{"formula": "a-HfO2 with a surface OH coverage of 6.7 per nm²", "case": "reaction [C4H9S]* + ZnEt2 → Et* + [C4H9S]ZnEt (ZnEt2 = diethylzinc) at a full inhibitor layer of butanethiol (bound by BuSH + OH* → C4H9S* + H2O; 3.3 per nm²), less one molecule per cell,, A = 1.19 nm², P = 10 Pa", "xc": "transition-state theory on HSE06-D3(BJ)//r2SCAN+rVV10", "remark": "not checked against measurements; one patch of a glass that a learned potential made; with estimated vibrations", "log10 of the rate constant of the reaction from the adsorbed state in s⁻¹ (250 °C)": 3.5}
{"formula": "bare TiN(100) surface", "case": "reaction [C8H17O3P]H* + MoCl5 → [C8H17O3P]MoCl4* + HCl at a full inhibitor layer of octylphosphonic acid (bound by OctPO3H2 → PC8H18O3* + ½ H2; 5.0 per nm²), 1.78 nm² supercell", "xc": "rev-vdW-DF2//r2SCAN+rVV10", "remark": "not checked against measurements; a higher saddle may lie on the way; the adsorbed precursor is ionized, so this holds only at about one per cell", "activation barrier (from the adsorbed state) [eV]": 1.83}
{"formula": "clean Cu(111)", "case": "bis(acetylacetonato)dicarbonylruthenium adsorbed, 1.48 nm² supercell", "xc": "optB88-vdW//r2SCAN+rVV10", "remark": "not checked against measurements; the adsorbed molecule has a nearly broken bond", "molecular adsorption energy (negative if bound) [eV]": -1.38}
{"formula": "bare W(110)", "case": "dimethylbis(methylcyclopentadienyl)hafnium adsorbed on a full inhibitor layer of bis(dimethylamino)dimethylsilane (bound by SiMe2(NMe2)2 → SiC4H12N* + C2H6N*; 1.3 per nm²), less one molecule per cell,, 1.48 nm² cell", "xc": "transition-state theory on r2SCAN+rVV10", "remark": "not checked against measurements; the inhibitors move aside, over an unknown barrier; with estimated vibrations", "Arrhenius activation energy of molecular desorption (250 °C) [eV]": 2.25, "log10 of the prefactor of molecular desorption in s⁻¹ (250 °C)": 20.1, "log10 of the rate constant of molecular desorption in s⁻¹ (150 °C)": -6.6, "log10 of the rate constant of molecular desorption in s⁻¹ (250 °C)": -1.5, "log10 of the rate constant of molecular desorption in s⁻¹ (350 °C)": 2.0}
{"formula": "a-SiO2 with a surface OH coverage of 4.1 per nm²", "case": "reaction O-H* + Ru(EtCp)2 → O-Ru(EtCp)* + EtCpH (Ru(EtCp)2 = bis(ethylcyclopentadienyl)ruthenium) at a full inhibitor layer of acetylacetone (enol) (bound by Hacac → C5H7O2* + H*; 0.7 per nm²), A = 1.45 nm², P = 10 Pa", "xc": "transition-state theory on optB88-vdW//r2SCAN+rVV10", "remark": "not checked against measurements; one patch of a glass that a learned potential made; the slab has a lower form; with estimated vibrations", "log10 of the rate constant of desorption of the gaseous product in s⁻¹ (250 °C)": 0.4, "log10 of the reaction probability per collision (250 °C)": -13.8}
{"formula": "clean Ru(0001)", "case": "reaction C2H5S* + H2O → C2H6S + OH* at a full inhibitor layer of diethyl sulfide (bound by Et2S → C2H5S* + C2H5*; 2.5 per nm²), A = 1.57 nm², P = 10 Pa", "xc": "transition-state theory on r2SCAN+rVV10", "remark": "this method missed its lab check on layers' densities and losses; the loss may only thin the layer; the reference surface relaxed to a lower form", "log10 of the net rate per site in s⁻¹, ignoring competing reactions (150 °C)": -15.7, "log10 of the net rate per site in s⁻¹, ignoring competing reactions (250 °C)": -11.6, "log10 of the net rate per site in s⁻¹, ignoring competing reactions (350 °C)": -8.8, "log10 of the net rate per site in s⁻¹, ignoring competing reactions (450 °C)": -6.8}